Computed values

orthorhombic KNaAu$_{2}$Se$_{2}$ (Amm2), neutral Se antisite on the Au site, 24-atom host supercell
functional: DSH
calculated gap between filled and empty levels: 0.000 eV

orthorhombic ZrTiMo$_{2}$Si$_{4}$ (Pmm2)
functional: r2SCAN
lattice constant a: 3.047 Å
lattice constant b: 7.873 Å
lattice constant c: 5.260 Å

monoclinic CaTiGeO$_{5}$ (C2/c), Bi incorporated on the Ge sublattice, 1 out of 4
functional: PBEsol
net spin moment of the cell: 0.999 μB
largest spin moment on one atom: 0.237 μB

orthorhombic Ga$_{3}$AlSb$_{4}$ (Amm2), neutral Sb vacancy (next to 2 Al and 2 Ga), 32-atom host supercell
functional: PBEsol
calculated gap between filled and empty levels: 0.000 eV

orthorhombic In$_{7}$GeN$_{6}$As$_{2}$ (Pmm2), well-separated dopants
functional: SevenNet-0 (machine-learned potential)
interaction energy of the pair (negative for attraction): 0.053 eV

tetragonal MgTiAu$_{4}$ (101) surface (P4/mmm), 12.7 Å thick layer
functional: r2SCAN+SOC
density of states within about 0.2 eV of the Fermi level: 0.652 states/eV per atom

tetragonal AgIn$_{2}$SbTe$_{2}$ (I$\bar{4}$m2)
functional: r2SCAN
volume: 34.5 Å³/atom

LN-type zinc metastannate, Co incorporated on the Sn sublattice, 1 out of 8
functional: r2SCAN
substitution energy: 3.81 eV

tetragonal Mg$_{3}$ZnO$_{4}$ (100) surface (P4/nmm), 4.5 Å thick layer
functional: rigid-ion Morse (force field)
surface energy: 2.03 J/m2

rhombohedral MgPSe$_{3}$ (R$\bar{3}$), two-dimensional crystal, number of layers: 3
functional: rVV10
cleavage energy: 0.34 J/m2

B2NP (Pmc21), (110) surface, 7.5 Å film
functional: HLE17
ionization potential: 6.53 eV

tetragonal HfZrAg (110) surface (I4mm), 6.8 Å thick layer
functional: HSE06
work function: 3.72 eV